Calculated properties

When the CuZn(100) surface (Pm-3m, #221) (asymmetric 17.5 Å slab cleaved across an interlayer gap of 1.46 Å to expose zinc and copper faces, positions optimized in the 1×1 cell, copper face, Cu atom nearest the vacuum) is calculated with r2SCAN, the outward displacement from the bulk site is -0.10 Å, the lateral displacement from the bulk site is 0.00 Å, the Bader charge is -0.09 e and the shortest Cu-Zn distance is 2.459 Å.